Simulation summary

Formula & Symmetry & Case & Method & Result \\
\hline
rutile germanium dioxide & P4$_2$/mnm, #136 & +0.8% biaxial strain in the (001) plane & rigid-ion Morse (force field) & lowest optical phonon at the zone centre (negative if imaginary) 218.6 cm⁻¹ \\
RbLaSn2S6 & P4/mmm & - & GGA-PBE & energy of formation -0.82 eV per atom \\
hexagonal copper(II) selenide & - & at 6 GPa & SCAN & density of states within about 0.4 eV of the Fermi level 0.293 states/eV per atom \\
indium vanadate & Cmmm, #65 & - & GGA-PBE & mean electron mass 0.82 electron masses \\